DFT results

When Cu2CdSnO4 in C2/m (+2% biaxial strain in the (001) plane, other dimensions held) is calculated with PBE+D3(BJ), the E$_{strain}$ is 10.18 meV per atom and the mean biaxial stress (tension positive) is 5.397 GPa.
We ran DFT-PBEsol on β-silicon nitride (+1% uniaxial strain parallel to [0001]) and found that its E$_{strain}$ is 1.514 meV per atom and its uniaxial stress (tension positive) is 4.784 GPa.
When FeAu7 in I4/mmm (+2% uniaxial strain along [110]) is calculated with PET-OMat-S (machine-learned potential), the E$_{strain}$ is 0.494 meV per atom and the uniaxial stress (tension positive) is 0.511 GPa.
When YSc$_{2}$In$_{3}$N$_{6}$ in C2/m (under uniaxial strain of +1.6% in the [010] direction, other dimensions fixed) is calculated with DFT-PBEsol, the E$_{strain}$ is 2.767 meV per atom and the uniaxial stress (tension positive) is 4.660 GPa.
When InGaAl2Sb4 in Pm (-0.5% uniaxial strain along [001]) is calculated with DFT-PBEsol, the E$_{strain}$ is 0.173 meV per atom and the uniaxial stress (tension positive) is -0.351 GPa.
We ran PET-OMat-S (machine-learned potential) on PtNi$_{3}$GeSi$_{3}$ in Pm ((010)-plane biaxial strain: +2.4%, cell clamped out of plane) and found that its E$_{strain}$ is 15.12 meV per atom and its mean biaxial stress (tension positive) is 7.166 GPa.
We ran PET-OMat-S (machine-learned potential) on MnFe$_{3}$ in Pmm2 ((010) in-plane biaxial strain of -0.8%) and found that its E$_{strain}$ is 2.546 meV per atom and its mean biaxial stress (tension positive) is -5.042 GPa.
When tetragonal perovskite BTO (-1.2% uniaxial strain parallel to [110]) is calculated with DFT-PBEsol, the E$_{strain}$ is 1.643 meV per atom and the uniaxial stress (tension positive) is -3.304 GPa.
We ran DFT-PBEsol on In$_{2}$GaAlO$_{6}$ in Cm (under +4.5% shear between [001] and [010]) and found that its E$_{strain}$ is 2.432 meV per atom and its shearing stress is 1.489 GPa.
We ran DFT-PBEsol on LaYTa$_{2}$O$_{8}$ in C2 ((100) in-plane biaxial strain of -2.4%) and found that its E$_{strain}$ is 13.78 meV per atom and its mean biaxial stress (tension positive) is -7.160 GPa.
We ran DFT-PBEsol on In$_{2}$GaAsSb$_{2}$ in Imm2 ((010) in-plane biaxial strain of +3.6%) and found that its E$_{strain}$ is 21.94 meV per atom and its mean biaxial stress (tension positive) is 3.143 GPa.
When In2AsN in P-4m2 (-1% biaxial strain in the (001) plane) is calculated with PET-MAD-S 1.6 (machine-learned potential), the E$_{strain}$ is 1.400 meV per atom and the mean biaxial stress (tension positive) is -1.053 GPa.
When Pb2MgMoO6 in I4/m (-1% biaxial strain in the (001) plane) is calculated with PET-OMat-S (machine-learned potential), the E$_{strain}$ is 1.412 meV per atom and the mean biaxial stress (tension positive) is -1.764 GPa.
We ran EAM (force field) on L12-ordered Au$_{3}$Cu (+2% uniaxial strain parallel to [001]) and found that its E$_{strain}$ is 1.233 meV per atom and its uniaxial stress (tension positive) is 1.287 GPa.
We ran PET-OMAD-S+D3(BJ) (machine-learned potential) on IGZO (InGaZnO$_{4}$) in R3m (under uniaxial strain of -3.6% in the [0001] direction, other dimensions fixed) and found that its E$_{strain}$ is 12.79 meV per atom and its uniaxial stress (tension positive) is -10.15 GPa.
When Zr$_{4}$Al$_{2}$CN in P-3m1 (under uniaxial strain of -4.5% in the [11-20] direction, other dimensions fixed) is calculated with PET-OMat-S (machine-learned potential), the E$_{strain}$ is 27.18 meV per atom and the uniaxial stress (tension positive) is -11.80 GPa.